Simulation summary

With r²SCAN, we obtain for WC-type niobium mononitride a second-order elastic constant C33 of 809.1 GPa and a second-order elastic constant C44 of 226.4 GPa.
Calculations on GaCu2ScO4 [P-3m1, no. 164] with GGA-PBEsol yield a second-order elastic constant C33 of 440.7 GPa, a second-order elastic constant C44 of 22.88 GPa, a ν_H of 0.353, a polycrystalline longitudinal elastic wave velocity v_l of 6.401 km/s, a polycrystalline transverse sound velocity of 3.052 km/s and a Debye temperature from elastic constants of 449.1 K.
With r2SCAN+D3(BJ), we obtain for ordered Cd0.5Zn0.5Te [P3m1, no. 156] a second-order elastic constant C33 of 91.29 GPa, a second-order elastic constant C44 of 15.09 GPa, a ν_H of 0.324, a polycrystalline longitudinal elastic wave velocity v_l of 3.481 km/s, a polycrystalline transverse sound velocity of 1.775 km/s and a Debye temperature from elastic constants of 188.4 K.
With GGA-PBEsol, we obtain for Ba2InTaO6 (barium indium tantalate) [P4/mmm, no. 123] a second-order elastic constant C33 of 235.1 GPa, a second-order elastic constant C44 of 74.24 GPa, a ν_H of 0.261, a polycrystalline longitudinal elastic wave velocity v_l of 5.850 km/s, a polycrystalline transverse sound velocity of 3.329 km/s and a Debye temperature from elastic constants of 454.5 K.
With DFT-LDA, we obtain for Ga2YN3 [P-3m1, no. 164] a second-order elastic constant C33 of 417.6 GPa, a second-order elastic constant C44 of 90.71 GPa, a ν_H of 0.305, a polycrystalline longitudinal elastic wave velocity v_l of 6.913 km/s, a polycrystalline transverse sound velocity of 3.659 km/s and a Debye temperature from elastic constants of 551.8 K.
With PBE+D3(BJ), we obtain for moncheite (platinum ditelluride) a second-order elastic constant C33 of 77.87 GPa and a second-order elastic constant C44 of 47.37 GPa.
With r²SCAN, we obtain for lonsdaleite (carbon) a second-order elastic constant C33 of 1352 GPa, a second-order elastic constant C44 of 487.9 GPa, a ν_H of 0.064, an empirically predicted hardness H_V of 83.87 GPa, a polycrystalline longitudinal elastic wave velocity v_l of 18.38 km/s and a polycrystalline transverse sound velocity of 12.55 km/s. When C (cubic, Fd-3m) is measured, the longitudinal speed of sound is 18.2 km/s. When C (diamond, Fd-3m) is measured, the Poisson's ratio is 0.07 (CVD), the Vickers hardness is 7000 kgf/mm² and the transverse speed of sound is 12.8 km/s.
Calculations on SnHfS4 [P-3m1, no. 164] with rev-vdW-DF2 yield a second-order elastic constant C33 of 40.23 GPa, a second-order elastic constant C44 of 11.29 GPa and a ν_H of 0.237.
Calculations on AlTlSe2 [I4/mcm, no. 140] with DFT-LDA yield a second-order elastic constant C33 of 105.7 GPa, a second-order elastic constant C44 of 18.26 GPa, a ν_H of 0.288, a polycrystalline longitudinal elastic wave velocity v_l of 3.119 km/s, a polycrystalline transverse sound velocity of 1.703 km/s and a Debye temperature from elastic constants of 195.6 K.
With GGA-PBEsol, we obtain for ScSbO4 [I-4, no. 82] a second-order elastic constant C33 of 20.89 GPa, a second-order elastic constant C44 of 2.70 GPa, a ν_H of 0.228, a polycrystalline longitudinal elastic wave velocity v_l of 2.530 km/s, a polycrystalline transverse sound velocity of 1.502 km/s and a Debye temperature from elastic constants of 166.6 K.
With GGA-PBEsol, we obtain for GaSc2N3 [P-3m1, no. 164] a second-order elastic constant C33 of 431.5 GPa and a second-order elastic constant C44 of 99.10 GPa.
With GGA-PBEsol, we obtain for TiSiC2 [P3m1] a second-order elastic constant C33 of 331.5 GPa, a second-order elastic constant C44 of 42.78 GPa and a hole effective mass (harmonic mean over directions) of 1.621 mₑ.